orthorhombic Ca4PdGa3 [Pmm2]; DFT (r2SCAN); imaginary dielectric function ε2 (interband only) at 3 eV 6.5; imaginary dielectric function ε2 (interband only) at 5 eV 4.6
YFe2BC [Cmcm]; DFT (r2SCAN); density of states at the Fermi level 0.29 per eV per atom
rhombohedral Ca4RhO6 [R-3c]; DFT (r2SCAN); 4d orbital population per Rh atom (occupied states) 7.0; occupied Rh 4d band centre relative to EF -3.62 eV; 2p orbital population per O atom (occupied states) 5.2; occupied O 2p band centre relative to EF -2.96 eV
CaMg14FeO16 [Pmmm]; r²SCAN+U; Bader partial charge averaged over Ca sites 1.48 e; Bader partial charge averaged over Mg sites 1.74 e; Bader partial charge averaged over Fe sites 1.39 e; Bader partial charge averaged over O sites -1.71 e
tetragonal VFeAu [I4mm]; DFT (r2SCAN); bare plasma frequency ωpl 4.03 eV; root mean square (RMS) electron velocity on the Fermi surface 4.27 ×10⁵ m/s; ρλ 14.7 ×10⁻¹⁶ Ω m²; minimum plasma energy ħω_p 2.76 eV; maximum plasma frequency 4.53 eV; product of resistivity and electron mean free path along the most favourable axis 12.5 ×10⁻¹⁶ Ω m²
tetragonal La2Pt3Ga4Al [P-4m2]; DFT (r2SCAN); imaginary dielectric function ε2 (interband only) at 0.5 eV 60; imaginary dielectric function ε2 (interband only) at 0.75 eV 40; imaginary dielectric function ε2 (interband only) at 1 eV 29; imaginary dielectric function ε2 (interband only) at 1.25 eV 22; imaginary dielectric function ε2 (interband only) at 1.5 eV 24; imaginary dielectric function ε2 (interband only) at 2 eV 14
rhombohedral CrSnV3Te8 [R3m]; r²SCAN+rVV10; volume dependence of the magnetic moment, ∂ln m/∂ln V 0.45; bulk modulus under hydrostatic loading 43.8 GPa
trigonal Cs2NaRhH6 [P-3m1]; DFT (r2SCAN); H quadrupolar coupling magnitude 0.067 MHz; highest zero-field quadrupole resonance frequency of the H nuclei 0.053 MHz